cesium rubidium gallium oxide (Cs<sub>2</sub>RbGaO<sub>3</sub>) (C2/m) by r2SCAN → ρ 4.97 g/cm³